dizirconium silicide (Zr2Si) in No. 140
functional: r²SCAN
1D u_rms(Zr) at 298 K: 0.061 angstrom
1D u_rms(Si) at 298 K: 0.067 angstrom

CrGeON in No. 26
functional: r²SCAN
remark: without LO-TO splitting
highest-frequency Γ mode without LO–TO splitting: 863 cm-1

K4Nb2Si8O23 in P-1
functional: r²SCAN
static dielectric constant: 8

Sr3BiRhO6 in No. 167, at 600 K
functional: r²SCAN
lattice thermal conductivity along the a axis: 1.6 W/m-K
lattice thermal conductivity along the b axis: 1.6 W/m-K
κ_ph ∥ c: 2.4 W/m-K

ZnO in R3m
functional: r2SCAN + spin-orbit coupling
remark: The undoped crystal's own electrons and holes change the coefficient by 10 μV/K or more up to 10¹⁸ per cm³ at 900 K, and the second set's often at heavier doping and lower temperature too. Those values hang on the gap, and on giving electrons and holes the same relaxation time. r2SCAN usually makes a gap too narrow. HSE06 gives these bands a gap of 2.47 eV
S (undoped, 900 K): -526 μV K⁻¹

Rb2PtTe2 in No. 71
functional: r2SCAN+rVV10
formation energy: -0.9 eV per atom

sodium indate (NaInO2) in No. 166
functional: r²SCAN
mean on-site interatomic force constant (IFC) for Na: 60 N/m
mean on-site interatomic force constant (IFC) for In: 268 N/m
mean on-site interatomic force constant (IFC) for O: 156 N/m

CsNdS2 in P63/mmc
functional: r2SCAN and r2SCAN+rVV10
highest infrared-active longitudinal optical mode frequency: 283 cm-1

BaCa2Se3 in No. 164
functional: r2SCAN+rVV10 and r2SCAN
Fröhlich polaron constant α of conduction electrons: 1.62
electron polaron binding energy: 47 meV
conduction-band polaron mass: 0.58 m₀
valence-band Fröhlich constant: 1.78
binding energy E_pol of a hole polaron: 51 meV
m_pol (holes): 0.74 m₀

Mg3ZnO4 in Cm
functional: r²SCAN
remark: signs depend on the cell's orientation
SHG coefficient d31: 1.88 pm/V
SHG coefficient d11: 1.53 pm/V
SHG coefficient d33: -1.34 pm/V
SHG coefficient d12: -1.22 pm/V
SHG coefficient d13: 0.55 pm/V
SHG coefficient d32: -0.15 pm/V

Bi2TiO5 in No. 36, at 300 K
functional: r²SCAN
lattice thermal conductivity along the a axis: 1.1 W/m-K
lattice thermal conductivity along the b axis: 1.3 W/m-K
κ_ph ∥ c: 1.6 W/m-K

CoP2 in P21/c, electrons
functional: HSE06 + spin-orbit coupling
S at carrier concentration 1e+18 cm⁻³ and T = 900 K: 12 μV K⁻¹
S at carrier concentration 1e+19 cm⁻³ and T = 900 K: -472 μV K⁻¹
S at carrier concentration 1e+20 cm⁻³ and T = 900 K: -386 μV K⁻¹
S at carrier concentration 1e+21 cm⁻³ and T = 900 K: -190 μV K⁻¹

pyrochlore calcium pyroantimonate, holes
functional: HSE06 + spin-orbit coupling
S at carrier concentration 1e+18 cm⁻³ and T = 600 K: 812 μV K⁻¹
S at carrier concentration 1e+19 cm⁻³ and T = 600 K: 614 μV K⁻¹
S at carrier concentration 1e+20 cm⁻³ and T = 600 K: 416 μV K⁻¹
S at carrier concentration 1e+21 cm⁻³ and T = 600 K: 219 μV K⁻¹

yttrium pentaphosphide (YP5) in No. 11
functional: r²SCAN
mean energy of the longitudinal polar phonons: 27 meV

BaSrF2 in No. 166
functional: r²SCAN
r.m.s. amplitude of thermal vibration of Ba along the c-axis at T = 298 K: 0.121 angstrom
√⟨u_⊥c²⟩ of Ba at 298 K: 0.104 angstrom
r.m.s. amplitude of thermal vibration of Sr along the c-axis at T = 298 K: 0.103 angstrom
√⟨u_⊥c²⟩ of Sr at 298 K: 0.128 angstrom
r.m.s. amplitude of thermal vibration of F along the c-axis at T = 298 K: 0.118 angstrom
√⟨u_⊥c²⟩ of F at 298 K: 0.132 angstrom

La4SiSe2S in No. 10
functional: r²SCAN
Tc with μ* = 0.10: 0.00 K
Tc with μ* = 0.16: 0.00 K